1. Ga₂Ta₂O₂BrCl₇ (P1, triclinic): r2SCAN+rVV10 (remark: doubtful: it includes the strain energy of another functional's geometry) mixing energy relative to TaGaOCl₄ and TaGaOBr₄ in the C2 structure 0.664 meV per atom